With r2SCAN + SOC, we obtain for Li₃Y₂ScS₆ [C2/m] a spin splitting ΔE_VB of 0.00 meV, a valence-band spin-splitting coefficient α of 0.00 eV Å, a CB spin splitting of 0.00 meV and a conduction band spin splitting parameter α_c of 0.00 eV Å. Calculations on BaCuBSe₃ [C2/m] with r2SCAN + SOC yield a spin splitting ΔE_VB of 0.00 meV, a valence-band spin-splitting coefficient α of 0.00 eV Å, a CB spin splitting of 0.00 meV and a conduction band spin splitting parameter α_c of 0.00 eV Å. Calculations on C₅H₃N₃O₅ [Pna2₁] with r2SCAN + SOC yield a spin splitting ΔE_VB of 0.00 meV and a CB spin splitting of 0.00 meV. With r2SCAN + SOC, we obtain for CoGeTe [Pbca] a spin splitting ΔE_VB of 0.00 meV, a valence-band spin-splitting coefficient α of 0.00 eV Å, a CB spin splitting of 0.00 meV and a conduction band spin splitting parameter α_c of 0.00 eV Å.